Q: What does BEEF-vdW on rev-vdW-DF2 geometries give for an ordered monolayer of the phosphonic acid C11H25O4P (R-PO(OH)2 → RPO3H* + H*, R = 11-hydroxyundecyl, H* on a surface anion) on bare rutile SnO2(110) (remark: not checked against measurements; sensitive to the slab's thickness; a small difference, which magnifies errors; at one density or more, not every molecule is bonded to the surface; at one density or more, a proton has passed between the heads, so the equation gives their average form)?
A: The ΔE_rxn per additional molecule for a coverage change from 3.11 to 4.66 nm⁻² (exothermic if negative) is -1.6 eV.

Q: What does DFT (PBEsol) give for sigma-9 (221)[1-10] symmetric tilt grain boundary in bcc Mo containing Bi (solute coverage of one atom per 0.89 nm²) (remark: only its sign in r2SCAN was checked against measurements)?
A: The Rice-Wang ΔW_sep per solute, no solute migration to a better surface site after cleavage (< 0 embrittling) is -1.91 eV.

Task: estimate the HSE06 hybrid DFT result for a C vacancy near the interface of Al2O3 on 4H-SiC(0001) (1.4 Å into the 4H-SiC from interface 1, the Si face, (0001), of 4H-SiC against Al2O3, at a site bonded to 4 Si) (remark: one site in one model; a metastable level; the defect moves or rebonds away from this site; not converged with the cell's size; this method missed its lab check).
Answer: (+3/+2) charge transition level above the a-Al2O3 VBM 1.79 eV and conduction band minimum of amorphous Al2O3 minus the (+3/+2) charge transition level 3.65 eV

Task: estimate the r2SCAN+rVV10 result for a substrate-free (100) film of beta-Ga2O3 (C2/m) made up of 6 cationic layers (clean 2×1 slab cell, 1 In replacing Ga per 35 Å² cell, dopants one cation layer below the surface, indices w.r.t. the 12.2 × 3.0 × 5.8 Å cell) (remark: not checked against measurements).
Answer: mean In ECoN 5.9, average length of the bonds formed by indium 2.126 Å, avg. In partial charge (Bader) 1.99 e and mean per-bond change in bond vector at large distances from the dopants 0.00 Å

Task: estimate the r2SCAN meta-GGA result for the O_i–Ti_In complex in bixbyite In2O3 (q = +1, 6-fold coordinated In site, host In–O bond lengths 2.13–2.23 Å).
Answer: QTAIM charge of a single O atom 1.0 Å away from the defect centre -0.64 e, QTAIM charge of a single O atom 1.5 Å away from the defect centre -0.69 e, average net Bader charge of 2 oxygen atoms at a distance of 2.1 Å from the defect centre -1.25 e, QTAIM charge of a single O atom 2.2 Å away from the defect centre -1.27 e, QTAIM charge of a single O atom 2.7 Å away from the defect centre -1.26 e and QTAIM charge of a single O atom 2.9 Å away from the defect centre -1.27 e

Q: What does r2SCAN+rVV10 give for wurtzite AlN with 12.5% Li and 12.5% V on the cation sublattice (zero pressure, single Al36Li6V6N48 SQS realization, uniform (no nucleation or domain walls) switching through the layered hexagonal structure) (remark: an electronic state is unsure)?
A: The V/N_cation at the transition state is 19.82 Å^3 and the axial ratio c/a of the saddle-point configuration is 1.302.

Task: estimate the LC-ωPBE-D3(BJ)/SMD//B3LYP-D4 result for the aqueous cleavage of the Si-O bond of Si(OSiH3)(OH)2-OH (a cluster model of SiO2) by OH⁻ (with 3 extra explicit water molecules and 1 M etchant, via an associative route) (remark: this method missed its lab check).
Answer: Gibbs energy of activation at 25 °C taken as the largest increase from the reactants or any preceding minimum 58.3 kJ mol⁻¹ and common logarithm of the transition-state theory (TST) rate per bond per second in 1 molar etchant at 25 °C 2.6

Task: estimate the r2SCAN+rVV10 result for the etch step (*Si)3SiBr + H2O(g) → (*Si)2SiBr(OH) + *SiH (H2O breaking the Si-Si back bond) on Si(111), with one Br on each top Si atom (1.15 nm² cell).
Answer: ΔZPE‡ (relative to the adsorbed state) -0.07 eV and zero-point vibrational energy (ZPVE) correction to the pre-reaction adsorption energy 0.03 eV

Task: estimate the r2SCAN on r2SCAN+rVV10 geometries result for the adsorbed product of the step TiCl4 → TiCl3* + Cl* on bare InAs(110) (coverage 0.64 per nm²) (remark: the product may have lower forms).
Answer: adsorbate-induced VL shift vs. the surface before adsorption 0.33 eV

Task: estimate the transition-state theory with Eckart tunneling on ωB97M-V//ωB97X-D3(BJ) result for the gas-phase conversion of MoCl2I3 to MoClI4 via protonolysis by HI with release of HCl (remark: this method missed its lab check on rates).
Answer: log10 of the bimolecular rate constant in cm³/(molecule·s) at 100 °C (high-pressure limit) -21.2, log10 of the bimolecular rate constant in cm³/(molecule·s) at 200 °C (high-pressure limit) -19.7, log10 of the bimolecular rate constant in cm³/(molecule·s) at 300 °C (high-pressure limit) -18.8 and log10 of the bimolecular rate constant in cm³/(molecule·s) at 400 °C (high-pressure limit) -18.0

Task: estimate the r2SCAN+rVV10 result for the reaction O-In(NMe2)2* + NH3 → O-In(NH2)(NMe2)* + HNMe2 (co-reactant's ligand exchange; following O-H* + In(NMe2)3 → O-In(NMe2)2* + HNMe2; the grafted In is bonded to one O and one OH of the surface) on low-cristobalite SiO2(101) carrying 4.9 single (Q³) SiOH groups per 100 Å² (lateral cell size 1.63 nm²) (remark: the starting surface has a lower form).
Answer: length of the new indium–nitrogen bond in the reaction product 2.06 Å and length of the new hydrogen–oxygen bond in the reaction product 1.01 Å

Task: estimate the r2SCAN meta-GGA result for a single C atom inserted into amorphous TaN (single cell, lowest-energy configuration, local environment Ta (2.10, 2.10, 2.11, 2.28, 2.34, 2.39 Å)) (remark: a most stable site has a host atom moved to another place, and a lower one may have been missed; a learned potential made the glass).
Answer: atoms-in-molecules (AIM) net charge on the C atom -1.92 e, approximate partial volume of C 5.1 Å^3 and maximum host-atom displacement (N atom) 3.95 Å

Q: What does r2SCAN+rVV10//rev-vdW-DF2 give for a C6H8 (1,3-cyclohexadiene) adlayer on Rh(100) (1.16 nm² cell, chd: 1,3-cyclohexadiene) (remark: not checked against measurements; lies above a mixture of thinner and denser layers in rev-vdW-DF2)?
A: The coverage-averaged adsorption energy at 2.6/nm², per adsorbate, negative when stable is -2.52 eV.

Task: estimate the ωB97X-D3(BJ) result for the HfHI3 + SiH4 → HfH2I2 + SiH3I ligand-exchange transition state in the gas phase (singlet pathway).
Answer: forming Si–I bond length 2.65 Å and MBO of the forming Si–I bond 0.74

Q: What does PBEsol on HSE06 geometries give for Cr_Ga in wurtzite GaN (charge -1, spin 2, about C3v symmetry, nucleus: N with 4 Ga at 1.93 to 1.96 Å, 4.95 Å from the atom with the most spin, mean of 6 alike)?
A: The isotropic part of the nitrogen-14 hyperfine tensor is 2.16 MHz, the axial part b of the ¹⁴N hyperfine interaction (A∥ = a_iso + 2b) is 0.08 MHz, the ¹⁴N quadrupole coupling constant e²qQ/h is -0.25 MHz and the N↑ − N↓ in the atom's Voronoi cell is 0.008 electrons.

Task: estimate the r2SCAN + T-matrix and Boltzmann transport result for Bi_Si in β-Si3N4 (q = -1, Bi relaxed off-site to a vacancy–interstitial-like geometry, no electron–phonon scattering, defect density 1e20 cm⁻³, isotropic average) (remark: this method missed its lab check on dopants that give free carriers; the defect's scattering is probably a little low; this method makes the pure crystal's conductivity far too high).
Answer: thermal resistivity increment ΔW (300 K) 15 m K/kW

Task: estimate the r2SCAN meta-GGA result for a Ga atom (bonded to 5 O; 3.28 Å from the defect) at an O vacancy (charge +2; the missing O was bonded to 1 In and 2 Ga; nearest metals Ga at 1.7 Å, Ga at 2.3 Å, In at 2.5 Å, Ga at 3.0 Å and Ga at 3.2 Å) in amorphous In-Ga mixed oxide with a molar In-to-Ga ratio of 1:5 (remark: such values missed their lab check; a learned potential made the glass).
Answer: ⁷¹Ga quadrupolar coupling constant C_Q 15.9 MHz and η (EFG) 0.72

Task: estimate the PBEsol ΔSCF on r2SCAN+rVV10 geometries result for a C atom (in C5H5Mg; bonded to H, 2 C and Mg; one of 5 alike) of the adsorbed product of the step O-H* + MgCp2 → O-Mg(C5H5)* + CpH on hydroxylated monoclinic HfO2(001) surface (7.6 bridging OH/nm²) (θ = 0.95 nm⁻²) (remark: not checked against measurements; the product may have lower forms).
Answer: C 1s core-level shift (CLS) referenced to the C atom with H, 2 C and Mg neighbors in an isolated MgCp2 molecule -1.18 eV

Q: What does r2SCAN on r2SCAN+rVV10 geometries give for an O atom (in OH; bonded to H, and to 3 Cu of the surface) of the adsorbed product of the step H2O → OH* + H* (H2O dissociates at a bond to H) on adsorbate-free Cu (111) facet (θ = 1.14 nm⁻²) (remark: the product may have lower forms)?
A: The Bader charge on O in the ground state is -1.26 e, the final-state partial charge on O from Bader analysis, including the charge of the core hole is -0.87 e and the adsorbate Bader electron gain in the core-hole state (overstates charge transfer) is 0.46.

Task: estimate the DFT (PBEsol) result for the Ti_Mo–O_S complex in 2H-MoS2 (2H polytype, at the measured lattice, charge 0, Cs symmetry, local vibrational mode: the 2nd highest of 4) (remark: may lie within the host's longitudinal optical band).
Answer: harm. freq. 488 cm^-1

Q: What does DFT (PBEsol) give for the Mo adatom on Si-terminated C11b MoSi2(112) (top atoms shifted to the lowest form found in the cut's own cell) (remark: not checked against measurements; may depend on the cell's size; uses lower magnetic states in which it wasn't relaxed; this form of the face wouldn't be stable in equilibrium; may not be converged with the cell's size)?
A: The effective formation energy E_f,eff at T = 300 °C, referenced to the stoichiometric bulk is 2.15 eV.

Q: What does r2SCAN+rVV10//rev-vdW-DF2 give for the reaction Ru(CH2CHCHCH2)(PhEt)* → Ru(CH2CHCHCH2)* + PhEt* on Ru(0001) precovered with 7.5 CO per nm² (1.59 nm² cell, PhEt: ethylbenzene) (remark: the same calculation in rev-vdW-DF2 missed its lab check on clean surfaces' barriers; an adsorbate's ring lies on the surface, and has nearly left its metal; an adsorbed state may be short-lived)?
A: The energy barrier for the surface reaction from the adsorbed initial state is 0.48 eV.

Q: What does RPBE give for Mn on the Ni site at the coincidence interface between NiAl(110) and Si-terminated 3C-SiC(111) (area per solute 1.16 nm², supercell with 10:14 surface cells, rotation angle 10.9°, in-plane strains in SiC of 1.4% and -0.6%) (remark: the same calculation in r2SCAN missed its lab check; an idealized interface, with no sites tried inside the SiC)?
A: The change in ideal work of separation per segregant atom, Rice-Wang thermodynamic model, segregant on the NiAl fracture surface (negative if embrittling) is 0.56 eV.

Q: What does rev-vdW-DF2 give for the band of the Ga-O stretch of O bonded to Ga and Si (one mode per cell) at the reacting site after the step O-SiH2(NHtBu)* + H2O → O-SiH2(OH)* + tBuNH2 (earlier: SiH2(NHtBu)2 binds at O-H and loses NHtBu as tBuNH2) on amorphous InGaZnO4 with a surface OH density of 6.9 nm⁻² (A_cell = 1.2 nm²) (remark: not checked against measurements; one small patch, and a learned potential made the glass; the product may have lower forms)?
A: The IR intensity per cell with the field normal to the surface is 7.4 km/mol.